Computed values

orthorhombic Ti2Al (space group Immm) by mBEEF (remark: doubtful: it includes the strain energy of another functional's geometry) -> heat of formation -0.30 eV per atom
RbGaC2O6 (space group R-3) by r²SCAN -> total (electronic + ionic) dielectric constant 6.7
orthorhombic CaPtPb2O6 (space group Cmmm), uniaxial strain ∥ [100]: +1.5% by r²SCAN -> strain energy 1.767 meV/atom, uniaxial stress σ (positive in tension) 2.608 GPa
TaSn (space group P213) by PBEsol -> λ_e-ph 0.355, electronic mean free path ℓ at room temperature 6.635 nm
Mg2HgZn3Te6 (space group P3m1) by PBEsol -> lowest optical phonon frequency at Γ (imaginary shown as negative) 18.86 cm⁻¹
tetragonal MnAg2AuS4 (space group I-42m) by PBEsol (remark: doubtful: the cell and its end members may not have kept one structure) -> ΔE_mix vs. I-42m MnAg3S4 and I-42m MnAu3S4 -1.662 meV/atom
hexagonal Zn7Al (space group P-6m2) by PBEsol -> lowest optical phonon frequency at Γ (imaginary shown as negative) 56.52 cm⁻¹, ρ_ph(300 K) in the ab plane 14.40 μΩ cm, ρ_c (phonon-limited, 300 K) 12.33 μΩ cm, λ_e-ph 0.712, electronic mean free path ℓ at room temperature 8.057 nm
monoclinic ordered Cs0.25Rb0.25K0.5CdAs (space group C2/m) by optB88-vdW -> heat of formation -0.51 eV per atom